Calculated properties

β-Si₃N₄(0001), surface coverage 6.0 NH₂ nm⁻² and 6.0 NH nm⁻², reaction N-H* + N-SiCl3* → (N)2SiCl2* + HCl (later ligand exchange; following N-H* + SiCl4 → N-SiCl3* + HCl; the grafted Si is bonded to one NH of the surface), 1.50 nm² cell; r2SCAN+rVV10; Si-N bond length of the newly formed bond in the product 1.71 Å